First-principles data

- 2H-WSe2, P_Se–N_Se pair, 2H polytype, at the measured lattice, charge 0, C1 symmetry, local vibrational mode: the 3rd highest of 7: r2SCAN Δω_harm (¹⁴N → ¹⁵N at the defect N) -18.5 1/cm
- zinc-blende Si0.5Ge0.5, Sb_Si–B_Si pair, an ordered alloy, charge 0, Cs symmetry, local vibrational mode: the 2nd highest of 3: r2SCAN harmonic vibrational frequency shift on substituting ¹⁰B for the defect's ¹¹B 24.6 1/cm
- hexagonal La2O3, Si_La–N_O pair, charge +2, at a 4-fold site of O, C1 symmetry, local vibrational mode: the highest of 5, shared by the defect's N and Si: r2SCAN (remark: its lab check passed, but had no case like this) ²⁸Si→³⁰Si isotope shift of the harmonic frequency for the defect's Si atom -13.7 1/cm, Δω_harm (¹⁴N → ¹⁵N at the defect N) -0.4 1/cm, ¹⁶O → ¹⁸O isotope shift of the harmonic frequency for an O atom 1.65 Å from the defect Si atom -16.1 1/cm
- bixbyite In2O3 (Ia-3), O_i–Si_In pair, charge +1, C1 symmetry, local vibrational mode: the highest of 5 found about its light atoms, mainly a stretch of O-O: r2SCAN (remark: its lab check passed, but had no case like this) ²⁸Si→³⁰Si isotope shift of the harmonic frequency for the defect's Si atom -1.7 1/cm, change in harmonic vibrational frequency upon ¹⁸O labeling of the ¹⁶O atom of the defect -30.7 1/cm, change in harmonic vibrational wavenumber when one ¹⁶O located 1.47 Å from the defect's oxygen is replaced by ¹⁸O -17.2 1/cm
- zinc-blende GaP (F-43m), O on P's site next to interstitial H, charge +2, Cs symmetry, local vibrational mode: the 3rd highest of 4, a bend or wag of H across its bond to O: r2SCAN harmonic frequency shift on replacing the defect's hydrogen with deuterium -142.7 1/cm, ν(H)/ν(D) (harmonic, H → D at the defect) 1.311, change in harmonic vibrational frequency upon ¹⁸O labeling of the ¹⁶O atom of the defect -4.2 1/cm
- 4H-SiC (P63mc), C on Si's site next to O on C's site, 4H polytype, charge +1, Cs symmetry, local vibrational mode: the highest of 3, mostly of atoms other than the defect's C and O, in a phonon gap: r2SCAN (remark: its lab check passed, but had no case like this) ¹²C→¹³C isotope shift of the harmonic frequency for the defect's C atom -0.7 1/cm, ¹²C→¹³C isotope shift of the harmonic frequency for one C atom 1.58 Å from the defect's C -9.3 1/cm
- wurtzite GaN, N_i–Si_Ga pair, charge +1, Cs symmetry, local vibrational mode: the 4th highest of 11: r2SCAN (remark: may lie within the host's longitudinal optical band) ²⁸Si→³⁰Si isotope shift of the harmonic frequency for the defect's Si atom -3.0 1/cm